First-principles data

compound & symmetry & case & method & calculated energy band gap [eV] \\
\hline
triclinic Cs5BiO5 & No. 1 & spin-paired calculation & DFT (r2SCAN) & 1.91 \\
triclinic SbAsCl5F3 & No. 2 & - & r²SCAN+D4 & 2.35 \\